Ac4O4BrCl3 (space group I4mm) was studied in PBEsol, where its bulk modulus equals 70 GPa.

Within r2SCAN, Ta4VB6 (space group P2/m) is found to have a density of states within about 0.4 eV of the Fermi level of 0.286 states/eV per atom.

Sr3Zn3SiGe2 (space group R32) was studied in PBEsol, where its volume equals 23.7 Å³/atom.

The (100) surface of KP (space group P212121) (12.0 Å film) was studied in PBEsol+D3(BJ), where its electron affinity equals 2.41 eV.

Substitutional In on the Ti site (site 3 of 3) in Na2Ti3O7-type Li2Ti3O7 (1 out of 12) was studied in PET-OMat-S (machine-learned potential), where its substitution energy equals 5.87 eV.

Neutral Ta on the Hf site (next to 4 C and 2 N) in Hf2Ta2C3N (space group Pmmm) (relative to the pure elements, supercell of 32 atoms) was studied in PET-MAD-S 1.6 (machine-learned potential), where its formation energy equals 1.21 eV.

Substitutional Cr on the Hf site in rock-salt HfC (space group Fm-3m) (1 out of 16) was studied in PBEsol, where its lattice constant a equals 4.582 Å, its mean distance from the doped site to its 6 nearest neighbours equals 2.243 Å and its change in volume per atom equals -1.639 %.

Within r2SCAN, CaMgC3 (space group Pmn21) is found to have a hole mass (harmonic mean over directions) of 1.196 m_e, a shear modulus (Hill average) of 29.80 GPa, a Young's modulus (Hill average) of 79.08 GPa, a Poisson's ratio (Hill average) of 0.327, a longitudinal speed of sound in a polycrystal of 7.119 km/s and a transverse speed of sound in a polycrystal of 3.610 km/s.

WPd12Sn3 (space group P4/mmm) was studied in LDA (remark: doubtful: it includes the strain energy of another functional's geometry), where its formation energy equals -0.40 eV/atom.

the Hf2CuZn6 (10-10) surface (space group P-3m1) (slab thickness = 9.2 Å) was studied in r2SCAN+D3(BJ)-ATM+SOC, where its work function equals 3.95 eV.

Within optB88-vdW, WAl3 (space group C2/m) is found to have a density of states within about 0.4 eV of the Fermi level of 0.182 states/eV per atom.

Within r2SCAN+SOC, Ba2Ag2S2Se (space group C2/m) is found to have a calculated band gap of 1.44 eV.